Calculated properties

Task: estimate the transition-state theory on rev-vdW-DF2//r2SCAN+rVV10 result for bis(ethylcyclopentadienyl)ruthenium adsorbed on a full inhibitor layer of (dimethylamino)trimethylsilane (bound by SiMe3(NMe2) + H* → SiC3H9* + C2H7N; 3.1 per nm²), less one molecule per cell, on ($\bar{1}$11) facet of monoclinic HfO$_{2}$ bearing 2.3 terminal and 2.3 bridging hydroxyl (OH) groups per square nanometer (1.31 nm² cell, gas at 10 Pa) (remark: not checked against measurements; the reference layer relaxed to a lower form; with estimated vibrations).
Answer: log10 θ$_{eq}$ of the intact molecule at 250 °C, neglecting reactions -11.1